crystal & symmetry & theory & mean distance d_avg of the 2 nearest atoms from the I site [Å] \\
\hline
monoclinic In4ISe2S & Cm, No. 8 & DFT-PBE & 3.023 \\